* Zn2IrRh [No. 225]: r²SCAN NN Ir–Zn separation 2.59 Å, NN Rh–Zn separation 2.59 Å
* Zn2Ir2V [No. 65]: r²SCAN largest on-site spin moment (sphere-integrated) 0.60 Bohr magnetons
* In2ZnTe3S [No. 1]: r²SCAN+rVV10 shifted to the HSE06 gap principal refractive index at 589 nm (53° from a) 3.16, n at 589 nm along the indicatrix axis 33° from the crystallographic c axis 3.40, refractive index at 589 nm for light polarized at 31° to b 3.42
* MnSnF6 [R-3]: r²SCAN+U distance to the convex hull 0.0 meV atom⁻¹, ρ 4.13 g cm⁻³, spin-orbit-corrected formation energy per atom -2.847 eV per atom; vs experimental value: density = 3.99 g/cm³ (LiSbF6 type, from X-ray cell)
* Sc4Ru7Ge6 [Im-3m]: r²SCAN NN Ru–Ge separation 2.52 Å, NN Sc–Ru separation 2.87 Å
* LaNiZn [Pnma]: r²SCAN ε_2^inter(0.5 eV) 64, ε_2^inter(0.75 eV) 49, ε_2^inter(1 eV) 39, ε_2^inter(1.25 eV) 30, ε_2^inter(1.5 eV) 25, ε_2^inter(2 eV) 22
* C10H10O4 [No. 2]: HSE computed band-gap energy 6.0 eV
* C12H12CuN4O4 [No. 15]: r²SCAN+rVV10 m_h* (∥ c) 1.4 m_e
* Mn3V5 [No. 123]: r²SCAN color coordinate L* 79, a* value 0.00, b* 1, C* (CIELAB color) 1
* RhAg4Zn5 [P4/mmm]: r²SCAN ε_2^inter(0.5 eV) 75, ε_2^inter(0.75 eV) 48, ε_2^inter(1 eV) 32, ε_2^inter(1.25 eV) 19, ε_2^inter(1.5 eV) 14, ε_2^inter(2 eV) 7.5
* Pt4Fe3V2 [No. 12]: r²SCAN N(E_F) including spin-orbit coupling 0.53 per eV per atom, cohesion energy calculated with SO coupling 5.29 eV per atom
* RhAg2SrF8 [No. 10]: r²SCAN rhodium electric field gradient (V_zz) -3.94 ×10²¹ V/m², asymmetry parameter of the electric field gradient at Rh 0.65
* AuAgY [No. 129]: r²SCAN mean interband ε″ (800–2500 nm) 15
* MoNbMg2O6 [No. 146]: r²SCAN+U hole effective mass in the ab plane 14 m_e, m_h* (∥ c) 27 m_e
* Cr2MnTe6 [No. 12]: r²SCAN+rVV10 modulus of rigidity 15.6 GPa, E 41.0 GPa, Poisson's ratio 0.31, ρ 6.51 g cm⁻³, B 34.6 GPa, universal elastic anisotropy (A_U) 1.7
* TiVTe4 [C2/m]: r²SCAN+rVV10 occupation n_5p per Te atom 4.3, mean energy of the filled tellurium 5p states measured from the Fermi level -2.75 eV
* Mo4WV8 [No. 8]: r²SCAN formation energy per atom 0.0 eV per atom
* PtAgTeO6 [No. 15]: r²SCAN NN Te–O separation 1.93 Å, NN Pt–O separation 1.99 Å, NN Ag–O separation 2.20 Å
* Al5PdNiCa [No. 44]: r²SCAN density of states at the Fermi level 0.31 per eV per atom
* Ru3Ba2O10 [No. 12]: r²SCAN b-axis electron effective mass 2.0 m_e, electron effective mass at 12° from the c axis 6.8 m_e, electron mass in a direction 12° away from the perpendicular to the b–c plane 18 m_e
* V4SrO10 [No. 8]: r²SCAN+U net spin moment 0.1 μB per atom
* Sr2BaPo3 [No. 164]: r²SCAN shifted to the HSE06 gap with spin–orbit coupling computed E_onset − E_g 0.46 eV, photon energy at which the direct absorption coefficient reaches 10 μm⁻¹ 2.19 eV, α_direct at λ = 589 nm 8.4 per μm, ideal PCE at 0.5 μm absorber thickness (direct transitions only) 19.1 %
* C6H3ClF3NO [No. 14]: r²SCAN+rVV10 magnitude of C_Q(N) 1.83 MHz, highest N NQR frequency 1.74 MHz, chlorine electric field gradient (V_zz) 36.4 ×10²¹ V/m², asymmetry parameter of the electric field gradient at Cl 0.13, magnitude of C_Q(Cl) 71.9 MHz, highest Cl NQR frequency 36.0 MHz
* Sc2Te3 [No. 15]: r²SCAN+rVV10 ∂E_g/∂p -90.7 meV/GPa, computed dE_g/d ln V 3.96 eV, computed direct-gap volume deformation potential a_V 2.54 eV, B 43.7 GPa